Simulation summary

Within PBE, Ta2ZnGe (space group Pmmm) is found to have a lowest ω_opt(Γ) (< 0 if imaginary) of -55.31 cm-1.
Within MACE-MPA-0 (machine-learned potential), BaCaTi2O6 (space group I-42m) is found to have a lowest ω_opt(Γ) (< 0 if imaginary) of -147.9 cm-1.
tetragonal GeO2 (5 GPa) was studied in rigid-ion Morse (force field), where its lowest ω_opt(Γ) (< 0 if imaginary) equals 223.5 cm-1.
In3GaSbAs3 (space group R3m) was studied in PET-OMat-S (machine-learned potential), where its lowest ω_opt(Γ) (< 0 if imaginary) equals 33.59 cm-1.
Within LDA, GaAs (+4.5% uniaxial deformation along [110], cell otherwise fixed) is found to have a lowest ω_opt(Γ) (< 0 if imaginary) of 249.2 cm-1.
LuB3O6 (space group C2) was studied in MACE-MPA-0 (machine-learned potential), where its lowest ω_opt(Γ) (< 0 if imaginary) equals 119.3 cm-1.
GaIn2AlO6 (space group R3) was studied in SevenNet-l3i5 (machine-learned potential), where its lowest ω_opt(Γ) (< 0 if imaginary) equals 135.0 cm-1.
Within GFN1-xTB (tight binding), Si2GeSn (space group R3m) (+1.6% axial strain in the [1-100] direction) is found to have a lowest ω_opt(Γ) (< 0 if imaginary) of 41.38 cm-1.
Within LDA, Ge5Si3 (space group P3m1) (under biaxial strain of +1% in the (0001) plane) is found to have a lowest ω_opt(Γ) (< 0 if imaginary) of 55.77 cm-1.
MgSc2S4 thiospinel was studied in WC, where its lowest ω_opt(Γ) (< 0 if imaginary) equals 81.50 cm-1.
Mg2SSe (space group P4/mmm) (+1.5% axial strain in the [110] direction) was studied in PBEsol, where its lowest ω_opt(Γ) (< 0 if imaginary) equals 84.01 cm-1.
Al2AsP (space group P-4m2) (-1.5% uniaxial deformation along [110], cell otherwise fixed) was studied in PBE, where its lowest ω_opt(Γ) (< 0 if imaginary) equals 117.7 cm-1 and its ⟨ε_∞⟩ equals 8.748.